Task: estimate the RPBE on r2SCAN+rVV10 geometries result for V adatom on a free-standing 1T-SnS₂ monolayer containing a single top-layer S vacancy (remark: not checked against measurements; a trap on the path costs more to leave; from below, a trap on the path costs more to leave; assumes that the spin changes freely).
Answer: barrier to pass through the sheet from where it lands (from above) 1.11 eV and barrier to pass through the sheet from where it lands (from below) 1.40 eV

Q: What does HSE06+rVV10 on r2SCAN+rVV10 geometries give for lone lithium adatom on suspended monolayer 1H-MoSe₂ with one Mo and three of its coordinating Se atoms missing, cut from the upper surface (remark: not checked against measurements; leaving the opening costs more)?
A: The barrier to pass through the sheet from where it lands (from above) is 0.28 eV and the barrier to pass through the sheet from where it lands (from below) is 0.12 eV.

Task: estimate the rev-vdW-DF2 on r2SCAN+rVV10 geometries result for Rh on free-standing 1L h-BN with a V_B whose 3 under-coordinated rim atoms are replaced by O (remark: not checked against measurements; a trap on the path costs more to leave).
Answer: barrier to pass through the sheet from where it lands 1.33 eV

Task: estimate the HSE06+rVV10 on r2SCAN+rVV10 geometries result for a single Ir atom adsorbed on a free-standing 1H-MoS₂ monolayer containing one substitutional Nb at one Mo site (remark: not checked against measurements; assumes that the spin changes freely).
Answer: barrier to pass through the sheet from where it lands 2.82 eV

Task: estimate the HSE06+rVV10 on r2SCAN+rVV10 geometries result for one Ga atom on suspended single-layer 1H-MoS₂ with two vertically aligned S vacancies, one per face (remark: not checked against measurements).
Answer: barrier to pass through the sheet from where it lands 2.71 eV

Q: What does RPBE on r2SCAN+rVV10 geometries give for 1H-WSe₂ monolayer, free-standing, with one top-side Se point vacancy and one In atom (remark: not checked against measurements)?
A: The barrier to pass through the sheet from where it lands (from above) is 6.15 eV and the barrier to pass through the sheet from where it lands (from below) is 5.50 eV.

Task: estimate the r2SCAN+rVV10 result for single Sc atom on freestanding pristine monolayer 1T-PtSe₂ (remark: not checked against measurements; may not be converged; a trap on the path costs more to leave).
Answer: barrier to pass through the sheet from where it lands 0.30 eV

Q: What does r2SCAN+rVV10 give for Mn single atom on a free-standing 1H-WS₂ monolayer with a single O-for-S substitution in the top S layer (remark: not checked against measurements; assumes that the spin changes freely)?
A: The barrier to pass through the sheet from where it lands (from above) is 3.76 eV and the barrier to pass through the sheet from where it lands (from below) is 3.32 eV.

Task: estimate the HSE06+rVV10 on r2SCAN+rVV10 geometries result for one Ag atom on free-standing graphene with a six-atom hole (one ring) whose 6 rim atoms are replaced by O (remark: not checked against measurements).
Answer: barrier to pass through the sheet from where it lands 0.21 eV

Task: estimate the r2SCAN+rVV10 result for a single Ni atom adsorbed on a free-standing 1H-MoS₂ monolayer containing one substitutional Nb at one Mo site (remark: not checked against measurements; the path crosses beside the opening).
Answer: barrier to pass through the sheet from where it lands 3.37 eV

Q: What does rev-vdW-DF2 on r2SCAN+rVV10 geometries give for one Fe atom on free-standing monolayer 1H-WSe2 with two neighbouring empty Se columns (remark: not checked against measurements; assumes that the spin changes freely; leaving the opening costs more)?
A: The barrier to pass through the sheet from where it lands is 0.66 eV.

Task: estimate the rev-vdW-DF2 on r2SCAN+rVV10 geometries result for single Sc atom on free-standing graphene with a C monovacancy (remark: not checked against measurements; leaving the opening costs more).
Answer: barrier to pass through the sheet from where it lands 4.32 eV